DFT results

crystal & symmetry & system & functional & remark & surface energy per unit area [J/m^2] \\
\hline
Ir3Co & R-3m & (11-20) surface, 5.4 Å film & r²SCAN & doubtful & 2.97 \\